compound	method	remark	result
Pm-3m NbIr3(111) on P42/mnm ZnF2(101)	r2SCAN+rVV10	this method failed a lab check: work of separation	work of separation W_sep 1.50 J/m²
BaF₂(111) (Fm3̄m)/RuAl(111) (Pm3̄m)	r2SCAN+rVV10	this method missed its lab check	total (electronic + ionic) dielectric constant of the film's bulk phase along the interface normal 7.33; bulk ε_∞ of the film material along the surface normal 2.30
amorphous Si0.8Zn0.2O1.8 on 4H-SiC	r2SCAN with hybrid band edges	a learned potential made the glass	valence-band edge of the semiconductor above that of the insulator 3.019 eV
AuSn₄(001) (Ccce)/AlInAs₂(100) (P4̄m2) [zincblende (110)]	r2SCAN+rVV10	this method failed a lab check: work of separation	work of separation W_sep 0.74 J/m²
interface between TaTi and ZrO₂	r2SCAN meta-GGA	a learned potential made the glass	electrode work function (WF) after interface cleavage 3.673 eV; unrelaxed W_ad 4.268 J/m²
Fd-3m ZrW2(111) on Fddd Ag2SeO4(001)	r2SCAN+rVV10	-	shortest nearest-neighbour distance across the interface 1.91 Å; interfacial dipole shift -1.84 eV
KNbO3/BaTiO3 on KNbO3(001)	a dielectric-dependent hybrid + spin-orbit coupling	-	valence-band edge of the first layer above that of the second layer -0.143 eV; calculated E_g(first layer) 2.889 eV; calculated E_g(second layer) 3.184 eV
amorphous Pr0.7Ta0.3O1.8 on GaN	r2SCAN meta-GGA	a learned potential made the glass	insulator mass density ρ 6.797 g/cm³; ε_inf (insulator) 3.998
Al0.5Ga0.5N/In0.0625Al0.8125Ga0.125N on AlN(0001)	HSE06 + spin-orbit coupling	this method failed a lab check: barrier for holes	valence-band edge of the first layer above that of the second layer 0.203 eV
Ir in contact with CdTe(001)	r2SCAN with HSE06 band edges	this method failed a lab check: a barrier's change between two contacts on one III–V crystal; this method failed a lab check: a barrier's change between two nitrides or other such compounds on Si or Ge	φ_Bn 0.58 eV; φ_Bp 0.66 eV
Rh(001) on LaAlO3(10−10) (rhombohedral perovskite structure)	r2SCAN+rVV10 with HSE06 band edges	-	φ_Bn 2.21 eV
junction between InₓAl₁₋ₓAs (x = 0.0625) and InₓGa₁₋ₓAs (x = 0.125) grown on GaAs(110)	HSE06 + spin-orbit coupling	-	conduction-band edge of the second layer above that of the first layer -0.232 eV; valence-band edge of the first layer above that of the second layer -0.558 eV; calculated E_g(first layer) 1.897 eV; calculated E_g(second layer) 1.108 eV
In0.4375Al0.125Ga0.4375As/In0.5625Ga0.4375As0.875P0.125 on InP(001)	HSE06 + spin-orbit coupling	-	conduction-band edge of the second layer above that of the first layer -0.127 eV; valence-band edge of the first layer above that of the second layer -0.003 eV; calculated E_g(first layer) 0.837 eV; calculated E_g(second layer) 0.707 eV
P42/mnm SnO2(101) on Pbam PbZrO3(011)	r2SCAN+rVV10 with HSE06 band edges	-	valence-band edge of the film above that of the substrate -1.27 eV; conduction-band edge of the film above that of the substrate -1.95 eV
amorphous Si0.9Y0.1O1.67N0.19 on GaN	r2SCAN with hybrid band edges	a learned potential made the glass	valence-band edge of the semiconductor above that of the insulator 1.128 eV
1L-MoS₂/Cr(110) interface	r2SCAN+rVV10 with HSE06 band edges	this method failed a lab check: a barrier's change between two contacts, against spectra	φ_Bn 0.858 eV; φ_Bp 1.22 eV